- potassium tin bromide (K₂SnBr₆) in R-3, rhombohedral: r2SCAN+rVV10 formation energy per atom -1.4 eV per atom [measured: K2SnBr6 (phase not stated): formation enthalpy -1218 kJ/mol, or -1.4026 eV/atom (298 K)]
- lead platinum telluride (PbPtTe) in Pca2₁, orthorhombic: r2SCAN formation energy per atom -0.4 eV per atom
- GdHSe in P-6m2, hexagonal: PBE formation energy per atom -1.4 eV per atom
- intermetallic Fe₃Pt in P4/mbm, tetragonal: r2SCAN formation energy per atom -0.2 eV per atom